First-principles data

Ag adatom at a close-packed Cu(100) step by transition-state theory on RPBE with r²SCAN+rVV10's prefactor (remark: the same calculation in r2SCAN+rVV10 missed its lab check on barriers) → rate per path of descending the step by a hop (25 °C) 11000 s⁻¹, rate per path of descending the step by a hop (100 °C) 530000 s⁻¹, rate per path of descending the step by a hop (250 °C) 4.3e+07 s⁻¹, rate per path of descending the step by a hop (400 °C) 5e+08 s⁻¹